Simulation summary

Formula; Symmetry; Case; Theory; Result
Hf2Ni8ZnP; Pmmm, no. 47; -; DFT-PBEsol; "shear modulus 83 GPa; Young's modulus 218 GPa"
SrPbIn2Ge8N14; P3, no. 143; -; DFT-r2SCAN; energy of formation -0.20 eV per atom
TiNb3Al8; P4/mmm, no. 123; H at an interstitial site (H_i); DFT-r2SCAN; "binding energy of one added H atom 0.97 eV; volume that one added H atom takes up 1.0 Å³; change of the cell's net moment with one H atom added 0.44 μB"
InAlS3; P61, no. 169; -; DFT-HSE06; "computed least direct gap 3.56 eV; computed band gap with spin-orbit coupling 3.47 eV; density 3.29 g/cm³; energy above competing phases -16 meV/atom"
(0 1 1) Ca2PbY2O4(BO3)2 surface; P21/c, no. 14; -; DFT-r2SCAN; surface energy 1.00 J/m²
Mg5Zn2O7; C2/m, no. 12; -; DFT-r2SCAN; energy of formation -2.58 eV per atom
(0 0 1) Nb4WSiB2 surface; I4/mcm, no. 140; -; DFT-r2SCAN; surface energy 2.76 J/m²
(0001) V2Ag6C surface; P-3m1, no. 164; slab: large; DFT-r2SCAN; adsorption energy of O by r2SCAN 1.89 eV